{"compound": "4H-SiC", "system": "Hg_Si center, 4H polytype, charge +1, spin 3/2, on the hexagonal site of Si, about C3v symmetry, nucleus: C with 3 Si at 1.86 Å and 1 Hg at 2.19 Å, with the most spin, mean of 4 alike", "method": "DD-PBE0 on HSE06 geometries", "A_iso(¹³C) [MHz]": 8.77, "b(¹³C) (where A∥ = a + 2b) [MHz]": 11.7, "integrated spin magnetization in the atom's Voronoi volume [electrons]": 0.414}
{"compound": "substitutional N on the O site in the TiN(001)/m-HfO2(010)/TiN(001) MIM stack, O-rich by 3.7 per nm²", "system": "7.3 Å from the electrode's outer plane at interface 1, in the monoclinic HfO2, at a site bonded to 3 Hf, 9.4×10¹³ per cm²", "method": "HSE06", "remark": "one site in one model", "stable charge state for EF at the electrode Fermi level [e]": -1, "number of electrons transferred from the defect to the electrode (Bader)": -0.44, "nearest-neighbour distance of the N atom (N–Hf) [angstrom]": 1.980, "Q_Bader(N) [e]": -1.72}
{"compound": "reaction Ta((CH3)3CN)(N(CH3)2)3* → Ta(CH3C(CH2)(CH3)N)(N(CH3)2)3* + H* on N-terminated ε-TaN(10-11)", "method": "RPBE//rev-vdW-DF2", "remark": "this method puts whole depositions too far uphill", "reaction energy for separately adsorbed reactants and products [eV]": -0.53}
{"compound": "hexagonal La2O3", "space_group": "P-3m1", "system": "Y_La-Y_La pair, in its lowest form at each charge", "method": "HSE06", "remark": "the supercell may bias an open shell's anisotropy; not checked against measurements", "dΔE_f/dε for (001) in-plane biaxial strain (positive in tension), q = +1, εF = 0 at the VBM [meV/%]": 107, "rate of change of the formation energy with uniaxial-stress tensile strain along [100], q = +1, Fermi energy at the valence band edge, lowest value over orientations [meV/%]": 17, "max. dE_f/dε over orientations (uniaxial stress ∥ [100], tensile ε > 0, q = +1, EF = E_VBM) [meV/%]": 19}
{"compound": "RhAl", "space_group": "Pm-3m", "system": "Fe_Rh center", "method": "r2SCAN", "QTAIM atomic charge q(Fe) [e]": -1.50, "local magnetic moment on Fe [μB]": 0.81, "defect relaxation volume [Å^3]": -3.2, "d_min(Fe-Al) [angstrom]": 2.52, "d_min(Fe-Rh) [angstrom]": 2.99}
{"compound": "single-silanol-terminated (101) surface of α-cristobalite SiO2 with a hydroxyl density of 4.9 nm⁻²", "system": "etch step (*O)SiF2(CH3) + HF(g) → *OH + SiF3(CH3)(g) (HF breaking the last Si-O back bond), 1.63 nm² cell", "method": "HSE06-D3(BJ)//r2SCAN+rVV10 with a CCSD(T) cluster correction", "remark": "r2SCAN+rVV10 missed its lab check on barriers", "Ea (from the adsorbed state) [eV]": 1.40, "E(TS) − E(separated reactants) [eV]": 0.86, "reverse barrier from the adsorbed products [eV]": 1.18}
{"compound": "loss of one H atom from adsorbed CHC(C)NH2 to the Co/Si-terminated CoSi2(110) surface, leaving CHC(C)NH* and H*", "method": "rev-vdW-DF2", "nitrogen-hydrogen distance in the activated complex (bond being broken) [angstrom]": 1.40, "magnitude of the imaginary frequency at the transition state in the rigid-slab approximation [cm⁻¹]": 1111, "q_ads(TS), net Bader charge [e]": -2.62, "zero-point vibrational energy correction to the forward reaction barrier [eV]": -0.16}
{"compound": "HF2⁻-induced splitting of the Sn–N bond in the oxidized tin nitride surface model SnF3-NHSn(OH)3 under aqueous conditions", "system": "3 further explicit waters, etchant at 1 mol/L, a path on which the metal first binds the new group", "method": "ωB97M-V/SMD//B3LYP-D4", "remark": "this method missed its lab check; includes the metal's uptake of water; the metal may hold too few waters; forms with a further bridge, which can be much lower, were left out", "ΔGRC relative to isolated reactants (T = 25 °C) [kJ mol⁻¹]": -160.1, "Gibbs free energy of the first transition state (Sn-F bond formation and H transfer) relative to the separated reactants at 25 °C [kJ mol⁻¹]": -128.5, "Gibbs free energy of the first intermediate (bond intact, new non-water ligand on the metal) relative to the separated reactants at 25 °C [kJ mol⁻¹]": -206.4, "Gibbs energy of the second transition state relative to the separated reactants (Sn-F forms, Sn-O breaks and H transfer, 25 °C) [kJ/mol]": -144.6, "relative Gibbs energy ΔG of INT2 (bond uncleaved, incoming non-water group bound to the metal, 25 °C, separated reactants as zero) [kJ mol⁻¹]": -232.2, "Gibbs energy of the third transition state relative to the separated reactants (Sn-O forms, Sn-N breaks and H transfer, 25 °C) [kJ/mol]": -123.1}